crystal; symmetry; case; method; remark; result
scandium rhodium phosphide (Sc6RhP2); P-62m; -; PBEsol; -; "density of states N(E) averaged over approximately EF ± 0.2 eV 1.361 states/eV per atom; G_VRH 43.86 GPa; modulus of elasticity (Hill average) 114.2 GPa; elastic stiffness constant C11 148.7 GPa; elastic stiffness constant C12 85.40 GPa; elastic stiffness constant C13 67.99 GPa"
AlSb3Nb4O16; P1; -; r2SCAN+D3(BJ); doubtful; reciprocal of the direction-averaged inverse hole effective mass 3.399 m_e
strontium cobalt fluoride (SrCoF6); R-3m; -; PET-OMat-S (machine-learned potential); without LO-TO splitting; highest Γ-point phonon frequency 582 cm^-1
zinc-blende aluminum nitride; -; under +2.25% shear between [110] and [001]; AM05; -; "strain-induced change in total energy 2.998 meV per atom; τ 4.057 GPa"
lutetium indium gallium nitride (LuIn3GaN5); R3m; -; DD-r2SCANH; -; calculated lowest direct band-gap energy E_dir 1.392 eV
gamma titanium aluminide; -; -; SCAN; -; "density of states N(E) averaged over approximately EF ± 0.2 eV 0.778 states/eV per atom; average vF 4.098 10⁵ m/s"
TiZr3Mo2C3; P3m1; -; optPBE-vdW; -; heat of formation -0.5 eV per atom
Mg3Rh3In; R-3m; -; PBEsol; -; "elastic stiffness constant C33 177.6 GPa; elastic stiffness constant C44 60.55 GPa; ν (Hill average) 0.269; longitudinal wave speed cL in a polycrystal 5.329 km s⁻¹; polycrystalline transverse sound velocity 2.995 km s⁻¹; elastic-constant Debye temperature TD 386.0 K"
yttrium scandium tungsten oxide (YSc5WO12); P1; biaxially strained by +1% in the (001) plane; r2SCAN; -; "unit cell dimension a 6.120 Å; lattice parameter b 6.216 Å; c-axis lattice parameter 6.167 Å; ρ 5.093 g/cc; average nearest-neighbor distance ⟨dNN⟩ 2.012 Å; shortest O–neighbor distance in the first coordination shell 1.906 Å"
GaB3N4; Cm; -; PET-OMAD-S (machine-learned potential); -; "longitudinal wave speed cL in a polycrystal 11.17 km s⁻¹; polycrystalline transverse sound velocity 6.676 km s⁻¹; elastic-constant Debye temperature TD 1140 K"
Be3CdSeTe3; R3m; with the lattice vectors of Be3ZnSeTe3; PBEsol; without LO-TO splitting; highest Γ-point phonon frequency 570 cm^-1
ordered Na2AuP0.5Sb0.5; Amm2; -; HSE12s; -; "calculated lowest direct band-gap energy E_dir 0.742 eV; reciprocal of the direction-averaged inverse hole effective mass 0.412 m_e"